First-principles data

orthorhombic Si₂CSn (Fmm2), (100) facet, slab thickness = 16.5 Å
functional: DFT-LDA
ionization potential (IP): 4.92 eV

monoclinic GaKSe₂ (C2/c), (001) facet, slab thickness = 5.4 Å
functional: SCAN+rVV10
ionization potential (IP): 5.44 eV

Cs2Al2P2S (C2/m), (010) surface, 9.9 Å film
functional: r²SCAN
ionization potential (IP): 3.77 eV

monoclinic SnRhTe (P2₁/c), (110) facet, slab thickness = 8.8 Å
functional: r2SCAN+rVV10
ionization potential (IP): 4.88 eV

monoclinic Al₂In₂PSb₃ (Cm), (010) facet, slab thickness = 6.6 Å
functional: r²SCAN
ionization potential (IP): 5.17 eV

hexagonal LiBC (P6₃/mmc), (11-20) facet, slab thickness = 4.1 Å
functional: revTPSS
ionization potential (IP): 3.84 eV

orthorhombic Al₂Se₃ (Imm2), (110) facet, slab thickness = 14.5 Å
functional: BLYP
ionization potential (IP): 5.96 eV

monoclinic MoScO₄F (C2/m), (110) facet, slab thickness = 10.5 Å
functional: HISS
ionization potential (IP): 10.61 eV